orthorhombic CaLaPdCu [#38] / PBEsol+SOC / near-Fermi-level density of states (DOS, window half-width ≈ 0.2 eV) 0.701 states/eV per atom / Fermi-surface average of v$_F$ 3.769 10⁵ m/s
orthorhombic La$_3$CuGe$_3$ [#44] / TASK / near-Fermi-level density of states (DOS, window half-width ≈ 0.2 eV) 0.697 states/eV per atom
monoclinic Nb$_4$AsP$_3$ [#5], -0.75% biaxial strain in the (001) plane / optB88-vdW / near-Fermi-level density of states (DOS, window half-width ≈ 0.2 eV) 0.125 states/eV per atom
CaYTeSe [R3m] / LDA / near-Fermi-level density of states (DOS, window half-width ≈ 0.2 eV) 0.379 states/eV per atom / Fermi-surface average of v$_F$ 5.981 10⁵ m/s
CaScNi2As2 [P-3m1] / optB86b-vdW / near-Fermi-level density of states (DOS, window half-width ≈ 0.2 eV) 0.648 states/eV per atom
trigonal Nb$_2$SnSe$_6$ [#164] / PBEsol / near-Fermi-level density of states (DOS, window half-width ≈ 0.2 eV) 0.510 states/eV per atom
tetragonal HfFeGa$_5$ [#123], -3.6% uniaxial strain along [100], other dimensions held / PBEsol / near-Fermi-level density of states (DOS, window half-width ≈ 0.2 eV) 0.345 states/eV per atom / strain energy 15.45 meV atom⁻¹ / uniaxial stress (+ tensile, − compressive) -9.115 GPa
L12 zirconium trialuminide, at 6 GPa / HSE06 / near-Fermi-level density of states (DOS, window half-width ≈ 0.2 eV) 0.438 states/eV per atom / Fermi-surface average of v$_F$ 7.390 10⁵ m/s
cubic La$_3$AlO [#221] / HISS / near-Fermi-level density of states (DOS, window half-width ≈ 0.2 eV) 0.462 states/eV per atom
tetragonal BaMgAu [#129] / HSE06 / near-Fermi-level density of states (DOS, window half-width ≈ 0.2 eV) 0.669 states/eV per atom
tetragonal P$_2$O$_2$Te [#139] / r²SCAN+D3(BJ)-ATM / near-Fermi-level density of states (DOS, window half-width ≈ 0.2 eV) 0.230 states/eV per atom
hexagonal SrAu$_3$Ag$_2$ [#191] / OFR2 / near-Fermi-level density of states (DOS, window half-width ≈ 0.2 eV) 0.397 states/eV per atom